freestanding (100)-oriented Hf₀.₅Zr₀.₅O₂ thin film 6 cation layers thick, cut from the ferroelectric orthorhombic Pca2_1 phase, polar axis ∥ c, Hf–Zr alternating planes, 1×2 cell, bare, 2 Sm on Hf and 1 V_O per 51 Å² cell, dopants one cation layer beneath the surface at the lower-vacuum-level face (as found before doping) by one-shot HSE06 on r2SCAN+rVV10 orbitals and geometries (remark: the same calculation in r2SCAN+rVV10 missed its lab check; the doped film is only metastable with the dopants in the middle; includes a rearrangement of a face with the dopants in the middle) → segregation energy from the film's middle (negative if favorable) -0.066 eV per Sm